DFT results

CrAu5 [P4/mmm]
functional: PBEsol+SOC
remark: not the ground state
density of states within about 0.2 eV of the Fermi energy: 0.655 states/eV per atom
largest atomic spin magnetic moment: 3.313 Bohr magnetons
largest orbital moment magnitude on any atom: 0.012 Bohr magnetons

V₂CGe [C2/m]
functional: DFT-PBEsol
wavenumber of the lowest-lying optical phonon at the Brillouin zone centre (negative if imaginary): 89.47 1/cm